Formula	Symmetry	Case	Method	Remark	Result
famatinite (Cu3SbS4)	-	sulfur-site germanium (Ge_S), on 1 of 16 sublattice sites	r²SCAN-L	-	density of states within about 0.4 eV of the Fermi energy 0.353 states/eV per atom
tetragonal iron palladium antimonide FePd5Sb	P4/mmm	iron-site cobalt (Co_Fe), on 1 of 4 sublattice sites	PBEsol	-	density of states within about 0.4 eV of the Fermi energy 0.609 states/eV per atom; spin polarization near the Fermi level 11.10 %; M_tot per cell 1.234 Bohr magnetons; maximum atom-resolved spin moment 3.424 Bohr magnetons
ilmenite-type ZnGeO3	-	zinc-site rhenium (Re_Zn), on 1 of 8 sublattice sites	MACE-MPA-0 (machine-learned potential)	-	energy of substitution 3.62 eV
tetragonal manganese iron copper telluride MnFe2CuTe4	P-42m	-	PBEsol	not the ground state	crystal density 7.013 g/cc; mean nearest-neighbour (NN) spacing 2.508 Å; lattice parameter a 5.301 Å; unit-cell edge length c 6.241 Å; mean Cu–neighbor distance (4 nearest neighbors) 2.518 Å; mean Fe–neighbor distance (4 nearest neighbors) 2.490 Å
monoclinic MoTaNbAlC3	Pm	-	PET-MAD-S 1.6 (machine-learned potential)	-	maximum phonon frequency at Γ (simulation cell) 750.7 cm^-1; formation energy referenced to the R3m phases of MoNb2AlC3 and MoTa2AlC3 -2.609 meV atom⁻¹
orthorhombic CdIrSn2 intermetallic	Cmcm	-	PET-MAD-S 1.6 (machine-learned potential)	-	volume per atom 20.7 Å3/atom
orthorhombic strontium zirconium nitride SrZrN2	Imma	-	LDA	-	density of states within about 0.4 eV of the Fermi energy 0.227 states/eV per atom
tetragonal MgAg2GeO4	I-4	(100) slab, d_slab = 5.0 Å	HSE12s	-	calculated energy band gap 2.79 eV
cubic TiAuZn2 intermetallic	F-43m	(110) slab, d_slab = 8.8 Å	PET-OMat-S (machine-learned potential)	-	surface energy per unit area 1.13 J/m^2
rhombohedral tin telluride Sn2Te3	R-3m	neutral interstitial boron (B_i), Sn-rich environment, 35 atoms per supercell	rVV10	-	formation energy 1.28 eV
orthorhombic molybdenum nickel boride MoNiB2	Pnma	-	r2SCAN	-	density of states within about 0.4 eV of the Fermi energy 0.269 states/eV per atom
monoclinic lithium zinc chloride LiZnCl3	C2/m	neutral chlorine self-interstitial (Cl_i), 30-atom simulation cell	HSEsol	-	calculated largest energy gap near the Fermi level 3.434 eV; calculated energy gap between occupied and unoccupied states 1.893 eV; M_tot per cell 1 Bohr magnetons; maximum atom-resolved spin moment 0.458 Bohr magnetons